Calculated properties

Task: estimate the HSE06 result for C on Al's site next to C on O's site in α-Al2O3 (space group R-3c) (charge 0, spin 1/2, about C1 symmetry, nucleus: C with 1 C at 1.34 Å and 3 Al at 2.06 to 2.23 Å, part of the defect and with the most spin).
Answer: principal ¹³C hyperfine value (smallest in size) -16.9 MHz, principal ¹³C hyperfine value (middle in size) -25.4 MHz, principal ¹³C hyperfine value (largest in size) 181 MHz and core-polarization part of the isotropic ¹³C hyperfine coupling -79.6 MHz

Task: estimate the HSE06 result for C on O's site next to Cl on O's site in monoclinic ZrO2 (space group P21/c) (charge -2, spin 1/2, on the O site with 4 Zr at a mean 2.21 Å and the O site with 3 Zr at a mean 2.09 Å, about C1 symmetry, nucleus: Zr with 6 O at 2.11 to 2.28 Å and 1 Cl at 2.41 Å, with the most spin) (remark: not checked against measurements).
Answer: quadrupole coupling eQVzz/h of ⁹¹Zr -24.2 MHz and field-gradient asymmetry η 0.45

Task: estimate the RPBE on rescaled r2SCAN geometries result for an unsupported (100) film with a thickness of 0.73 nm, made of OsSi (space group Pm-3m, No. 221) (atomic layers: 5, termination: Si on both faces) (remark: a lower magnetic state may have been missed; functionals differ widely on its moments).
Answer: largest atomic magnetic moment 0.00 μB

Q: What does PBEsol give for the band of the antisymmetric deformation of CH3 bonded to Mo and Si (the higher in wavenumber of 2 such; 2 modes per cell) at the reacting site before the step F* + SiMe3* → SiMe3F (earlier: SiMe3F dissociates at its bond to F) on clean (110) surface of molybdenum (1.1 nm² supercell) (remark: such values missed their lab check in r2SCAN+rVV10)?
A: The harmonic wavenumber (intensity-weighted mean) is 1403 cm-1.

Q: What does r2SCAN+rVV10 give for CO adsorbed on bare tetragonal SrTiO3(001) with SrO termination (0.83 intact molecules per nm²) (remark: the real surface's reconstruction is left out; a bond of the surface opens)?
A: The shortest bond from adsorbate C to surface Sr is 2.93 Å, the shortest bond from adsorbate O to surface Sr is 2.55 Å, the shortest bond from adsorbate C to surface Ti is 2.52 Å, the shortest bond from adsorbate C to surface O is 1.29 Å and the largest change in C-O bond length on adsorption is 0.160 Å.

Q: What does r2SCAN+rVV10 with HSE06 band edges give for interstitial nickel (Ni_i) in In4AsP3 (space group P-43m, No. 215) (ordered alloy) (remark: a lower state may be missing; such peaks were too low in GaN)?
A: The emission peak if radiative (electron capture at charge +1) is 0.46 eV.

Task: estimate the ωB97M-V//r2SCAN+rVV10 result for BF3 on bare La2O3(0001) in its hexagonal polymorph (0.83 intact molecules per nm²) (remark: not checked against measurements).
Answer: adsorption energy (negative if bound) -2.64 eV

Q: What does RPBE ΔSCF on r2SCAN+rVV10 geometries give for a Br atom (in BrSi; bonded to Si) of reacted SiBr4 (split into BrSi (on Co) and 3 × Br (on Co)) on clean (0001) surface of cobalt (surface coverage 1.19 nm⁻²) (remark: its lab check passed, but had no case like this; other products may be lower)?
A: The core-level Br 3d5/2 binding energy (from the Fermi level, calibrated to one measured line) is 69.40 eV.

Task: estimate the rev-vdW-DF2 result for the Langmuir–Hinshelwood step cyclo[CCH(O)CH2CH2CCHCH2CH2](a) + O(a) → cyclo[CCCH2CH2CCH(O)CH2CH2](a) + OH(a) over Ir(100) (remark: this method missed its lab check).
Answer: activation barrier from the separately adsorbed reactants 1.08 eV

Q: What does r2SCAN give for a Zn atom (bonded to 3 O; to 4 O without the defect; 1.74 Å from the defect) at an O vacancy (charge 0; the missing O was bonded to 1 In, 1 Ga and 2 Zn; nearest metals Ga at 1.6 Å, Zn at 1.7 Å, In at 2.1 Å, Zn at 2.6 Å and Ga at 3.3 Å) in a-InGaZnO (In:Ga:Zn = 1:1:4) (remark: not checked against measurements; a learned potential made the glass; with the core hole its sign may differ)?
A: The initial-state Zn 1s binding-energy shift (relative to its element's mean in the defect-free film) is 0.69 eV and the initial-state Zn 1s binding-energy shift (relative to the same atom without the defect) is 0.65 eV.

Task: estimate the PBEsol result for monoclinic (P21/c) Hf0.25Zr0.75O2 with Sc on 12.5% of the cation sites and compensating vacancies on 3.12% of the O sites (stress-free, one quasi-random Zr21Hf7Sc4O62 cell) (remark: not checked against measurements).
Answer: mean optical permittivity 5.09

Q: What does HSE06 give for a defect pair of a silicon-on-gallium substitution and an iron-on-gallium substitution (Si_Ga–Fe_Ga) in GaN (charge +1, spin 5/2, about C1 symmetry, nucleus: Fe with 4 N at 1.95 to 2.03 Å, part of the defect and with the most spin) (remark: transition-metal guests' couplings missed their lab check; the orbital term is left out, and may be large)?
A: The isotropic ⁵⁷Fe hyperfine coupling a is -15.2 MHz and the axial ⁵⁷Fe hyperfine coupling b (A∥ = a + 2b) is -0.11 MHz.

Q: What does r2SCAN give for Pb on B's site in BN (space group F-43m) (remark: this charge state isn't settled)?
A: The distance from the Pb atom to its nearest neighbour, N (charge 0) is 1.98 Å and the displacement of the Pb atom from the lattice site (charge 0) is 0.01 Å.

Task: estimate the r2SCAN on HSE06 geometries result for a cobalt-on-hafnium substitution (Co_Hf) in HfZrO4 (space group Pc, No. 7) (polar orthorhombic phase, Hf and Zr in alternate (001) planes, charge -3, spin 1, about C1 symmetry, nucleus: O with 2 Zr at 1.97 to 2.04 Å, 1 Co at 2.02 Å and 1 Hf at 2.88 Å, 2.02 Å from the atom with the most spin).
Answer: net spin on the atom (in its Voronoi cell) 0.013 electrons

Task: estimate the r2SCAN+rVV10//rev-vdW-DF2 result for the reaction RuCp2* → Ru(Cp)* + (Cp)* on Ru(10-15) precovered with 8.9 NH per nm² (1.69 nm² cell) (remark: the same calculation in rev-vdW-DF2 missed its lab check on clean surfaces' barriers).
Answer: activation barrier from the adsorbed reactant 1.34 eV and energy of the transition state relative to the gas-phase reactant 0.29 eV

Task: estimate the ωB97M-V/SMD//B3LYP-D4 result for the third intermediate in the aqueous cleavage of the Si-N bond of SiF3-NHSiH3 (a cluster model of silicon nitride) by H3PO4 (4 further explicit waters, etchant at 1 mol/L, associative path; at this point: adduct).
Answer: Si-N Wiberg bond order (bond to the leaving group) 0.45, intrinsic atomic orbital charge on the central Si 1.93 e and intrinsic atomic orbital charge on the leaving N -0.94 e

Task: estimate the r2SCAN on HSE06 geometries result for a defect pair of a boron-on-silicon substitution and a boron-on-carbon substitution (B_Si–B_C) in 3C-SiC (space group F-43m, No. 216) (3C polytype, charge -1, spin 1/2, about C3v symmetry, nucleus: Si with 3 C at 1.89 to 1.92 Å and 1 B at 1.93 Å, 1.93 Å from the atom with the most spin, mean of 3 alike).
Answer: net spin on the atom (in its Voronoi cell) 0.011 electrons

Q: What does PBEsol on HSE06 geometries give for Ir on Ga's site in InGaZnO4 (space group P2/m) (Ga and Zn ordered in rows, charge 0, spin 1, about Cs symmetry, nucleus: Zn with 4 O at 1.96 to 2.00 Å, 3.44 Å from the atom with the most spin, mean of 2 alike) (remark: the isotropic part lacks core polarization)?
A: The isotropic ⁶⁷Zn hyperfine coupling a is 7.36 MHz and the axial ⁶⁷Zn hyperfine coupling b (A∥ = a + 2b) is 0.73 MHz.

Task: estimate the rev-vdW-DF2 result for F diffusion along the coincidence interface of Rh(111) with two sheets of graphene (matched at 13:16 surface cells, rotated by 13.9°, graphene strained by -1.6% and -1.6%) (remark: the same calculation in r2SCAN missed its lab check; an idealized interface).
Answer: energy of the substitutional F above the most stable state of F there 0.71 eV and energy of the interstitial F above the most stable state of F there 0.00 eV

Task: estimate the r2SCAN+rVV10 result for polar Pca2₁ Hf0.5Zr0.5O2 with cation-site fractions of 3.12% Ge and 3.12% Ce (no applied stress, one quasirandom Hf15Zr15GeCeO64 supercell, lowest-energy route found for polarity inversion of 32 f.u., path unconstrained) (remark: not checked against measurements).
Answer: switching barrier 29.3 meV per formula unit

Q: What does r2SCAN-D4/SMD//B3LYP-D4 give for the aqueous cleavage of the Ge-Ge bond of GeH2(GeH3)-GeH3 (a cluster model of germanium) by HF (no further explicit waters, etchant at 1 mol/L, direct path with no adduct) (remark: this method missed its lab check; ωB97M-V's barriers for Ge and SiGe are far above those from measured etch rates)?
A: The Gibbs energy barrier at 25 °C (largest rise from the reactants or any minimum reached first) is 183.1 kJ/mol and the log10 of the Eyring rate per bond in s⁻¹ (25 °C, 1 mol/L of etchant) is -19.3.

Task: estimate the HSE06 on r2SCAN geometries result for an O atom (bonded to 4 Zn; 3.51 Å from the defect) at an O vacancy holding one H (charge -1; as H on metal; the missing O was bonded to 1 Ga and 3 Zn; nearest metals Zn at 1.5 Å, Ga at 1.7 Å, Zn at 2.0 Å, Zn at 2.3 Å and Ga at 3.5 Å) in a-InGaZnO (In:Ga:Zn = 1:3:6) (remark: such values missed their lab check; a learned potential made the glass; metals trap two of the electrons, and in HSE06 such forms are almost never as stable as charge +1).
Answer: quadrupole coupling C_Q of ¹⁷O 2.10 MHz

Q: What does B3LYP-D4/C-PCM with no outer waters give for the aqueous species Sr(C2HO4)(H2O)6⁺ (dodecahedral, singlet, ligand bound by 2 carboxyl O, protonated at carboxyl O; ligand, in any protonation state: oxalate)?
A: The O-H bond length of the most positive H is 0.984 Å, the zero-point energy is 461.6 kJ/mol and the coordination number of Sr is 8.

Q: What does DD-PBE0 give for B substituting for Si at the Σ3 (111)[1-10] symmetric tilt grain boundary in diamond-cubic Si (charge -1, one solute atom per 1.16 nm²) (remark: not checked against measurements; no finite-size charge correction)?
A: The segregation energy from a substitutional site in bulk Si (negative if bound) (most stable site) is 0.01 eV.

Q: What does PBEsol give for F diffusion along the coincidence interface of Cu(111) with N-terminated WC-type TaN(0001) (matched at 4:3 surface cells, rotated by 30°, TaN strained by -0.6% and -0.6%) (remark: the same calculation in r2SCAN missed its lab check; an idealized interface; some host atoms leave their sites in the lowest form)?
A: The activation energy in the easiest direction minus the bulk's is -0.30 eV and the activation energy in the easiest direction minus the bulk's, plus the segregation energy is -0.93 eV.

Q: What does a mean-field microkinetic model on rev-vdW-DF2 (worse than guessing on published processes) give for Cu thermal ALD on Cu(111) with alternating [Cu(iPr-amd)]2 and (CH3)2NNH2 pulses, [Cu(iPr-amd)]2 first (doses: 10 Pa for 2 s then 100 Pa for 10 s, with 5 s purges, iPr-amd: N,N'-diisopropylacetamidinate) (remark: this model missed its lab check; the precursor already loosens a ligand as it lands; the model has no sink for the precursor's carbon, so any that stays limits growth; unlimited, CVD-like growth from an endless supply of gas; not yet steady)?
A: The net Cu growth per cycle (200 °C) is 150 atoms/nm².

Task: estimate the rev-vdW-DF2 result for W-site Lu in free-standing 2H-WS2 single layer (remark: a further charge may be stable).
Answer: most stable charge with Fermi level in mid gap -1 e

Q: What does rev-vdW-DF2//r2SCAN+rVV10 give for the etch step (*N)2(*NH)Si(OH) + H2O(g) + H2O(g) → (*N)(*NH)Si(OH)2 + *NH + H2O(g) (H2O breaking the Si-N back bond (to *N), with a second H2O as the proton's relay) on β-Si3N4(0001) with 6.0 NH2 and 6.0 NH per nm² (1.50 nm² cell) (remark: not checked against measurements; a better way to the gas may need less)?
A: The desorption energy of the gaseous product is 0.31 eV.

Q: What does LDA give for antipolar orthorhombic (Pbca) Hf0.5Zr0.5O2 with Sr on 6.25% of the cation sites and compensating vacancies on 3.12% of the O sites (clamped to the polar phase's (111) plane at -2% biaxial strain, in its own lowest orientation, one quasi-random Hf15Zr15Sr2O62 cell) (remark: not checked against measurements)?
A: The energy relative to the polar Pca21 film is -27.7 meV per formula unit.

Task: estimate the RPBE result for TaAl3 (space group I4/mmm, No. 139) (D022 lattice held at a constant hydrostatic tension of 2 GPa and sheared along [010] on (001), other stresses relaxed, stress and strain counted from the hydrostatically loaded state) (remark: not checked against measurements; in r2SCAN an instability sets in before the peak).
Answer: ideal shear strength (first peak of the true stress) 14.9 GPa and engineering shear strain at the peak stress 28 %

Task: estimate the RPBE on r2SCAN geometries result for potassium diffusion by exchange with a vacancy in RuTi (space group Pm-3m, No. 221) (at a Ti lattice site with a paired Ti vacancy, rich limits bounded by the pure elements or by spontaneously forming vacancies, no competing compounds included) (remark: the same calculation in r2SCAN missed its lab check; may not be converged with the cell's size; an upper bound; diffusion in real samples may be far faster).
Answer: activation energy of diffusion with equilibrium vacancies (Ru-rich) 4.27 eV and activation energy of diffusion with equilibrium vacancies (Ti-rich) 5.75 eV

Q: What does r2SCAN+rVV10 give for a short-circuited ZrN(111)/Al0.75Y0.25N(0001)/ZrN(111) capacitor with a wurtzite film and N-terminated electrodes (8 cation planes thick, ordered alloy with zigzag chains of the rarer cation, rock-salt ZrN strained to fit the film, single domain, at the interface that the polarization points toward) (remark: not checked against measurements; an electrode reconstructed; an interface reacted)?
A: The areal density of contacts from the film's Al to the electrode's N is 8.1 per nm², the shortest length of contacts from the film's Al to the electrode's N is 1.93 Å, the mean length of contacts from the film's Al to the electrode's N is 1.94 Å, the areal density of contacts from the film's Y to the electrode's N is 2.7 per nm², the shortest length of contacts from the film's Y to the electrode's N is 2.25 Å and the mean length of contacts from the film's Y to the electrode's N is 2.25 Å.